optB88-vdW predicts that LuGa2AlS6 (R3, No. 146) has an electron band mass of 0.18 m_0.
rev-vdW-DF2 gives CsScCl4 (P4_2/nmc, No. 137) (+2% (001) biaxial strain) (remark: doubtful) an electron band mass of 4.33 m_0.
DFT-LDA predicts that Ge3Si3N8 (C2, No. 5) (uniaxially strained by +1.2% along [001]) has an electron band mass of 0.41 m_0.
GLLB-SC gives PbSi7C8 (P3m1, No. 156) an electron band mass of 0.46 m_0.
DFT (PBE) gives Ga3B3N5As (Cm, No. 8) an electron band mass of 0.35 m_0.
PW91 predicts that KO4I (I4_1/a, No. 88) has an electron band mass of 0.75 m_0.
DFT (PBE) predicts that MgCu2TiO4 (C2/m, No. 12) (+2% (100) biaxial strain) has an electron band mass of 0.96 m_0.
DFT (PBEsol) predicts that In4GaAlN6 (Cm, No. 8) has an electron band mass of 0.06 m_0.
optB88-vdW predicts that ScAlNb2O8 (C222, No. 21) (+2.4% (010) biaxial strain) (remark: doubtful) has an electron band mass of 0.48 m_0.
DFT (PBEsol) gives ScCu2InO4 (C2/m, No. 12) an electron band mass of 0.51 m_0.
DFT (PBEsol) gives a sheet of SnS (+0.75% biaxial strain in its plane) (remark: doubtful) an electron band mass of 0.16 m_0.
PBE+D3(BJ) gives Al5NP4 (Imm2) an electron band mass of 0.45 m_0.
PBEsol+D3(BJ) predicts that HgBe3S2Se2 (Pmm2, No. 25) (-1% (010) biaxial strain) has an electron band mass of 0.23 m_0.
WC predicts that rock-salt BaS (Fm-3m) (+1.5% biaxial strain in the (001) plane) (remark: doubtful) has an electron band mass of 0.40 m_0.
r2SCAN meta-GGA gives Pb2TiSnO6 (I4mm, No. 107) (under biaxial strain of +1.6% in the (001) plane, other dimensions fixed) an electron band mass of 0.35 m_0.
DFT (PBE) predicts that Mg2TiSiO6 (R3, No. 146) (-0.8% (10-10) biaxial strain) has an electron band mass of 2.16 m_0.
DFT (PBEsol) predicts that brookite TiO2 (Pbca, No. 61) (+1.6% (010) biaxial strain) has an electron band mass of 1.31 m_0. Experimentally, unstrained TiO2 (anatase, I41/amd) has an electron mass of 1 m_e (smallest effective mass, slightly oxygen-deficient).
revPBE predicts that Pb3Ti2SiO9 (P4/mmm) has an electron band mass of 0.66 m_0.
DFT (PBE) gives Zr2O3S (Pmm2) an electron band mass of 0.67 m_0.
PBEsol+U predicts that NaY2FeO6 (R-3) (remark: doubtful) has an electron band mass of 2.98 m_0.
DFT-LDA gives TiSiO4 (Cmmm, No. 65) (under biaxial strain of +1% in the (001) plane, other dimensions fixed) an electron band mass of 0.80 m_0.
TASK gives Zn6SeTe5 (P3m1, No. 156) an electron band mass of 0.22 m_0.
DFT (PBEsol) gives GaAlSb2 (Ima2, No. 46) an electron band mass of 0.04 m_0.
DFT-LDA gives Mg2SiO4 (P-3m1, No. 164) (uniaxially strained by +2% along [0001]) an electron band mass of 0.41 m_0.
DFT-LDA gives CuInW2O8 (P2, No. 3) an electron band mass of 1.74 m_0.
DFT (PBEsol) predicts that InBN2 (R3m, No. 160) has an electron band mass of 0.15 m_0.
DFT (PBEsol) predicts that zinc-blende SiGe (F-43m) (+1.5% biaxial strain in the (001) plane) (remark: doubtful: the gap is so narrow that the bands may be inverted) has an electron band mass of 0.28 m_0.
DFT (PBEsol) gives a sheet of VSeTe (uniaxially strained by +2% along a shortest lattice vector) (remark: doubtful: the gap is so narrow that the bands may be inverted) an electron band mass of 0.48 m_0.
LAK predicts that Mg3HgF8 (C2/m, No. 12) has an electron band mass of 0.66 m_0.
r2SCAN meta-GGA predicts that Sc2O3 (R-3c) (at 6 GPa) has an electron band mass of 1.69 m_0.
GFN1-xTB (tight binding) predicts that WMo3S8 (Imm2, No. 44) (uniaxially strained by +0.75% along [100]) has an electron band mass of 0.83 m_0.
DFT (PBE) gives CdZn3Se4 (Pmm2, No. 25) (+3.6% (100) biaxial strain) an electron band mass of 0.07 m_0.